{"formula": "trigonal F3LiNa2", "sg": "P-3m1", "xc": "GGA-PBE", "remark": "doubtful", "minimum optical phonon frequency ω_min at the Γ point (imaginary modes negative) [cm-1]": 123.1}